crystal & symmetry & theory & result \\
\hline
monoclinic GaSBr7 & Pc, monoclinic & r²SCAN+rVV10 & shortest S–Br distance 2.22 Å; shortest Ga–Br distance 2.32 Å \\
orthorhombic TlNa2AsS4 & Pmn21, orthorhombic & r²SCAN+rVV10 & shortest As–S distance 2.17 Å; shortest Na–S distance 2.70 Å; shortest Tl–S distance 2.91 Å \\
monoclinic Ru2NaRbO8 & P2/c, monoclinic & r2SCAN & shortest Ru–O distance 1.72 Å; shortest Na–O distance 2.40 Å; shortest Rb–O distance 2.83 Å \\
orthorhombic ordered In4.5Ga0.5Sn & Pmmm, orthorhombic & r2SCAN & shortest In–Ga distance 3.04 Å; nearest-neighbour In–In distance 3.13 Å; shortest In–Sn distance 3.21 Å \\
rhombohedral Ti5C3As2 & R-3m, rhombohedral & r2SCAN & shortest Ti–C distance 2.12 Å; shortest Ti–As distance 2.62 Å \\
cubic GaCuNiCo & F-43m, cubic & r2SCAN & shortest Co–Cu distance 2.47 Å; shortest Ni–Cu distance 2.47 Å; shortest Ni–Ga distance 2.47 Å \\
rhombohedral Sn3S4 & R-3m, rhombohedral & r²SCAN+rVV10 & shortest Sn–S distance 2.62 Å \\
tetragonal InAu3Ag4Ba2 & P-4m2, tetragonal & r2SCAN & shortest Ag–Au distance 2.74 Å; shortest Ag–In distance 2.84 Å; shortest Ba–Au distance 3.39 Å \\
tetragonal AlNiPd2 & I4/mmm, tetragonal & r2SCAN & shortest Pd–Al distance 2.61 Å; shortest Pd–Ni distance 2.61 Å \\
VOF & P21/c & r²SCAN+U & shortest V–O distance 1.85 Å; shortest V–F distance 2.09 Å \\
orthorhombic MnTi2Hf & Immm, orthorhombic & r2SCAN & shortest Ti–Mn distance 2.49 Å; shortest Hf–Mn distance 2.77 Å \\
triclinic C16H12N2NiO8S4 & P-1, triclinic & r²SCAN+rVV10 & shortest Ni–S distance 2.15 Å \\
rhombohedral AmMnLi3N3 & R-3, rhombohedral & r2SCAN & shortest Mn–N distance 1.80 Å; shortest Li–N distance 2.00 Å; shortest Am–N distance 2.42 Å \\
Lu2CI2 & P-3m1 & r²SCAN+rVV10 & shortest Lu–C distance 2.51 Å; shortest Lu–I distance 3.03 Å \\
Zr5Pd & Cmmm & r2SCAN & shortest Zr–Pd distance 2.85 Å; nearest-neighbour Zr–Zr distance 3.03 Å \\
tetragonal SnNiSr & P4/nmm, tetragonal & r2SCAN & shortest Ni–Sn distance 2.60 Å; shortest Sr–Ni distance 3.22 Å \\
monoclinic BiLiI4 & P2/m, monoclinic & r²SCAN+rVV10 & shortest Li–I distance 2.98 Å; shortest Bi–I distance 3.05 Å \\
tetragonal LaCaS2 & P4/mmm, tetragonal & r2SCAN & shortest Ca–S distance 2.90 Å; shortest La–S distance 2.90 Å \\
SrCa14La & P4/mmm & r2SCAN & nearest-neighbour Ca–Ca distance 3.87 Å; shortest Ca–La distance 3.94 Å; shortest Sr–Ca distance 3.95 Å \\
monoclinic HfAgCsSe3 & P21/m, monoclinic & r²SCAN+rVV10 & shortest Ag–Se distance 2.61 Å; shortest Hf–Se distance 2.62 Å; shortest Cs–Se distance 3.54 Å \\
orthorhombic UMgBa2Te5 & Cmc21, orthorhombic & r²SCAN+rVV10 & shortest Mg–Te distance 2.70 Å; shortest U–Te distance 3.00 Å; shortest Ba–Te distance 3.42 Å \\
rhombohedral InAg3Ca4 & R-3m, rhombohedral & r2SCAN & shortest Ca–Ag distance 3.15 Å; shortest Ca–In distance 3.25 Å \\
tetragonal Zn2Cu4MnMg & P4/mmm, tetragonal & r2SCAN & shortest Cu–Zn distance 2.55 Å; shortest Mn–Cu distance 2.55 Å; shortest Mg–Cu distance 2.61 Å \\
monoclinic UK2O2F4 & C2/m, monoclinic & r2SCAN & shortest U–O distance 1.81 Å; shortest U–F distance 2.20 Å; shortest K–F distance 2.74 Å \\
hexagonal W4Hf9Se & P63/mmc, hexagonal & r2SCAN & nearest-neighbour W–W distance 2.72 Å; shortest Hf–Se distance 2.74 Å; shortest Hf–W distance 2.86 Å \\
monoclinic Mg2Ag2SeO6 & C2/m, monoclinic & r2SCAN & shortest Se–O distance 1.77 Å; shortest Mg–O distance 2.07 Å; shortest Ag–O distance 2.12 Å \\
K4Al3Si3O12Cl & P-43n & r2SCAN & shortest Si–O distance 1.62 Å; shortest Al–O distance 1.74 Å; shortest K–O distance 2.75 Å; shortest K–Cl distance 3.02 Å \\
LaPdAuSn & P-6m2 & r2SCAN & shortest Pd–Sn distance 2.76 Å; shortest La–Pd distance 2.96 Å; shortest Au–Sn distance 2.98 Å; shortest La–Au distance 3.12 Å \\
orthorhombic AgPt3Ba4 & Pmm2, orthorhombic & r2SCAN & shortest Pt–Ag distance 2.86 Å; nearest-neighbour Pt–Pt distance 3.03 Å; shortest Ba–Pt distance 3.18 Å \\
monoclinic TaMn2Na2Se6 & C2/m, monoclinic & r2SCAN & shortest Ta–Se distance 2.56 Å; shortest Mn–Se distance 2.60 Å; shortest Na–Se distance 2.96 Å \\
monoclinic Bi2CaF8 & C2/m, monoclinic & r2SCAN & shortest Bi–F distance 2.29 Å; shortest Ca–F distance 2.36 Å \\
trigonal GaScI & P-3m1, trigonal & r²SCAN+rVV10 & nearest-neighbour Ga–Ga distance 2.44 Å; shortest Sc–Ga distance 2.78 Å; shortest Sc–I distance 2.98 Å \\